formula, symmetry, theory, result
rubidium tetrachlorocuprate(II) (Rb2CuCl4), Cmce, r2SCAN+U+rVV10, ⟨V_Bader⟩(Rb) 27.8 Å3; ⟨V_Bader⟩(Cu) 10.6 Å3; ⟨V_Bader⟩(Cl) 30.6 Å3
CsRb2YCl6, P21/c, r2SCAN+rVV10, ⟨V_Bader⟩(Cs) 38.7 Å3; ⟨V_Bader⟩(Rb) 28.8 Å3; ⟨V_Bader⟩(Y) 13.9 Å3; ⟨V_Bader⟩(Cl) 36.8 Å3
Ba5 In5 Sr2, R-3m, DFT (r2SCAN), ⟨V_Bader⟩(Ba) 34.1 Å3; ⟨V_Bader⟩(Sr) 24.7 Å3; ⟨V_Bader⟩(In) 53.9 Å3
In1 Pt2 Si1 Sr1, P4/nmm, DFT (r2SCAN), ⟨V_Bader⟩(Sr) 17.5 Å3; ⟨V_Bader⟩(Pt) 26.1 Å3; ⟨V_Bader⟩(In) 20.4 Å3; ⟨V_Bader⟩(Si) 12.2 Å3
Cr1 In2 Ni9, P4/mmm, DFT (r2SCAN), ⟨V_Bader⟩(Cr) 9.8 Å3; ⟨V_Bader⟩(Ni) 11.8 Å3; ⟨V_Bader⟩(In) 14.0 Å3
B3 Br1 La2, P-6m2, DFT (r2SCAN), ⟨V_Bader⟩(La) 24.1 Å3; ⟨V_Bader⟩(B) 11.1 Å3; ⟨V_Bader⟩(Br) 32.9 Å3
Cd1 Cs1 Gd1 Se3, Cmcm, r2SCAN+rVV10, ⟨V_Bader⟩(Cs) 38.1 Å3; ⟨V_Bader⟩(Gd) 17.6 Å3; ⟨V_Bader⟩(Cd) 20.1 Å3; ⟨V_Bader⟩(Se) 37.6 Å3
Ce3 Cr2 N6, I4/mmm, DFT (r2SCAN), ⟨V_Bader⟩(Ce) 16.3 Å3; ⟨V_Bader⟩(Cr) 8.3 Å3; ⟨V_Bader⟩(N) 12.1 Å3
La3 O6 Rh1, R-3, DFT (r2SCAN), ⟨V_Bader⟩(La) 18.8 Å3; ⟨V_Bader⟩(Rh) 13.1 Å3; ⟨V_Bader⟩(O) 14.2 Å3
As2 Nb1 Ti1, P-3m1, DFT (r2SCAN), ⟨V_Bader⟩(Ti) 10.5 Å3; ⟨V_Bader⟩(Nb) 14.7 Å3; ⟨V_Bader⟩(As) 22.9 Å3
Nb5 Sc1, Cmmm, DFT (r2SCAN), ⟨V_Bader⟩(Sc) 11.6 Å3; ⟨V_Bader⟩(Nb) 20.2 Å3
Co1 Ni1 Pt2, P4/mmm, DFT (r2SCAN), ⟨V_Bader⟩(Co) 9.8 Å3; ⟨V_Bader⟩(Ni) 10.1 Å3; ⟨V_Bader⟩(Pt) 16.7 Å3
Rh5In2As, Pbam, DFT (r2SCAN), ⟨V_Bader⟩(Rh) 16.2 Å3; ⟨V_Bader⟩(In) 13.8 Å3; ⟨V_Bader⟩(As) 13.9 Å3
C5 Cl3 N2 S3, P2_1/c, r2SCAN+rVV10, ⟨V_Bader⟩(C) 8.3 Å3; ⟨V_Bader⟩(N) 14.6 Å3; ⟨V_Bader⟩(S) 21.4 Å3; ⟨V_Bader⟩(Cl) 28.7 Å3
Ir2 Ni1 Zn3 Zr3, P-62m, DFT (r2SCAN), ⟨V_Bader⟩(Zr) 13.6 Å3; ⟨V_Bader⟩(Ni) 15.7 Å3; ⟨V_Bader⟩(Ir) 23.9 Å3; ⟨V_Bader⟩(Zn) 14.8 Å3
bismuth triselenide (Bi2Se3), P2_1/m, r2SCAN+rVV10, ⟨V_Bader⟩(Bi) 24.1 Å3; ⟨V_Bader⟩(Se) 35.1 Å3